Computed values

## gaseous SnH(OMe)3, name: hydridotrimethoxotin
ωB97X-D3(BJ) results
maximum O–Sn–O valence angle: 111 °

## gaseous SnH(OMe)3⁻, doublet, anion of: hydridotrimethoxotin
ωB97X-D3(BJ) results
maximum O–Sn–O valence angle: 171 °